Computed values

Within PBE, Ga substituting for Hg in Cd3HgS2Se2 (Pm) (1 in 4) is found to have a lattice constant a of 7.002 Å, a lattice constant b of 4.314 Å, a lattice constant c of 7.424 Å, a mean distance from the doped site to its 4 nearest neighbours of 2.403 Å and a change in volume per atom of -0.512 %.
Within PET-OMAD-S (machine-learned potential), the (100) surface of WTiO4 (I-4m2) (3.9 Å film) is found to have a surface energy of 0.9 J/m².
Sc substituting for Y in AlB2-type YB2 (P6/mmm) (1 in 8) was studied in PET-MAD-S 1.6 (machine-learned potential), where its substitution energy equals -0.6 eV.
Within PET-MAD-S 1.6+D3(BJ) (machine-learned potential), Ga12 S2 Se1 Te9 (P31m) is found to have a shear modulus (Hill average) of 17.67 GPa, a Young's modulus (Hill average) of 43.75 GPa, a highest zone-centre vibration of the computed cell of 299.5 cm⁻¹, an energy of mixing from Ga4Te3Se and Ga4Te3S in the P3m1 structure of -0.659 meV/atom and a Poisson's ratio (Hill average) of 0.238.
A two-dimensional (2D) nanosheet of In3 S1 Se2 (Cm) (layer number N = 1) was studied in PBE+D3(BJ) (remark: doubtful), where its ionization energy equals 6.0 eV.
The (10-11) facet of Cu2 La1 (P6/mmm) (thickness t = 10.5 Å) was studied in PBEsol, where its work function equals 2.7 eV.
As3 Ga5 In1 P3 (Cm) was studied in revPBE, where its hole mass (harmonic mean over directions) equals 0.177 m_e.
A two-dimensional (2D) nanosheet of Sb1 Sc1 Se1 Te2 (R3m) (layer number N = 1) was studied in rVV10, where its electron effective mass equals 0.26 electron masses.
Mo3 N2 Ti1 (Imm2) was studied in MACE-MPA-0 (machine-learned potential), where its shear modulus (Hill average) equals 90.87 GPa, its Young's modulus (Hill average) equals 244.1 GPa, its Poisson's ratio (Hill average) equals 0.343, its longitudinal speed of sound in a polycrystal equals 6.761 km/s, its transverse speed of sound in a polycrystal equals 3.306 km/s and its elastic Debye temperature equals 481.5 K.
Co1 Fe2 Mn1 (P4mm) was studied in PBEsol (remark: without LO-TO splitting), where its highest zone-center phonon equals 307 cm⁻¹.
The (111) surface of L12 TiZn3 (Pm-3m) (6.7 Å film) was studied in WC (remark: doubtful: it includes the strain energy of another functional's geometry), where its surface energy equals 1.7 J/m².
Within PBEsol, Mg3 S2 Te1 (P31m) is found to have a formation energy of -1.2 eV per atom.